GGA-PBEsol gives Y4O in Pm-3m, no. 221 a density of states within about 0.4 eV of the Fermi energy of 1.101 states/eV per atom, a VRH shear modulus G of 27.05 GPa, an E_Hill of 71.44 GPa, an elastic stiffness coefficient c11 of 79.88 GPa, an elastic stiffness coefficient c12 of 59.59 GPa and an elastic stiffness coefficient c44 of 50.86 GPa.